m-hafnium oxide, Ti-Sn pair (Ti(Hf)–Sn(Hf)), charge +1, spin 1/2, about C1 symmetry, nucleus: O with 1 Ti at 1.89 Å and 2 Hf at 2.16 to 2.21 Å, 2.58 Å from the atom with the most spin | HSE06 | isotropic ¹⁷O hyperfine coupling a: -16.6 MHz | axial ¹⁷O hyperfine coupling b (A∥ = a + 2b): -15.3 MHz | quadrupole coupling eQVzz/h of ¹⁷O: -2.15 MHz | field-gradient asymmetry η: 0.76 | net spin on the atom (in its Voronoi cell): 0.091 electrons | net s spin on the atom (in its PAW sphere): 0.003 electrons
monoclinic zirconia (No. 14), C-Al pair (C(O)–Al(Zr)), charge 0, spin 1/2, on the O site with 3 Zr at a mean 2.09 Å, about C1 symmetry, nucleus: O with 3 Zr at 2.10 to 2.19 Å, 2.76 Å from the atom with the most spin | r²SCAN on HSE06 geometries (remark: this charge is never the stable one; in a test radical the isotropic part was over 25% off the all-electron value) | isotropic ¹⁷O hyperfine coupling a: -15.6 MHz | axial ¹⁷O hyperfine coupling b (A∥ = a + 2b): -5.77 MHz
theta-alumina, vacancy-Ga pair (Va(O)–Ga(Al)), charge -1, spin 1/2, on the Al site with 4 O at a mean 1.77 Å and the O site with 3 Al at a mean 1.79 Å, about C1 symmetry, nucleus: O with 3 Al at 1.88 to 1.94 Å and 1 Ga at 1.99 Å, 4.54 Å from the atom with the most spin | PBEsol on HSE06 geometries | isotropic ¹⁷O hyperfine coupling a: -57.3 MHz | axial ¹⁷O hyperfine coupling b (A∥ = a + 2b): -6.57 MHz | quadrupole coupling eQVzz/h of ¹⁷O: -0.71 MHz | net spin on the atom (in its Voronoi cell): 0.046 electrons
HfZrO4 (Pc), F on O's site next to La on Hf's site, polar orthorhombic phase, Hf and Zr in alternate (001) planes, charge +1, spin 1/2, on the O site with 1 Hf and 2 Zr at a mean 2.11 Å, about C1 symmetry, nucleus: O with 1 O at 2.07 Å, 2 Hf at 2.20 to 2.25 Å and 2 Zr at 2.21 to 2.35 Å, 2.07 Å from the atom with the most spin | r²SCAN on HSE06 geometries (remark: a lower, rearranged state exists; in a test radical the isotropic part was over 25% off the all-electron value) | isotropic ¹⁷O hyperfine coupling a: -86.5 MHz | axial ¹⁷O hyperfine coupling b (A∥ = a + 2b): -63.9 MHz
hafnon (hafnium silicate), Si-Al pair (Si(Hf)–Al(Si)), charge 0, spin 1/2, about C1 symmetry, nucleus: O with 1 Si at 1.64 Å and 1 Hf at 2.12 Å, 2.18 Å from the atom with the most spin | PBEsol on HSE06 geometries (remark: a lower, rearranged state exists) | isotropic ¹⁷O hyperfine coupling a: -64.2 MHz | axial ¹⁷O hyperfine coupling b (A∥ = a + 2b): -65.5 MHz | quadrupole coupling eQVzz/h of ¹⁷O: 6.25 MHz | net spin on the atom (in its Voronoi cell): 0.413 electrons